Calculated properties

- HfAuIn [F-43m]: HSE06 calculated minimum direct band gap 1.177 eV
- monoclinic Zr4V3CrGe4 [No. 12], at 10 GPa: PET-OMAD-S (machine-learned potential) minimum optical phonon frequency ω_min at the Γ point (imaginary modes negative) -53.32 1/cm